Li3As (P63/mmc): calculated and measured properties

Lattice constant c: calculated: GGA-PBEsol 7.731 Å; GGA-PBE 7.79 Å; r²SCAN 7.766 Å | expt.: 7.801 Å (Na3As type); 7.88 Å (D0_18); 7.81 Å (Na3As type); 7.826 Å (hexagonal)
Density: calculated: GGA-PBE 2.47 g/cm³; r²SCAN 2.49 g/cm³; r2SCAN+rVV10 2.51 g/cm³; HSE06 2.52 g/cm³; GGA-PBEsol 2.533 g/cm³; SCAN 2.51 g/cm³; HSE06+D3 2.77 g/cm³; r2SCANh 2.5 g/cm³; r2SCAN+U+rVV10 2.51 g/cm³ | expt.: 2.45 g/cm³ (X-ray density); 2.42 g/cm³ (hexagonal, calculated from crystal structure)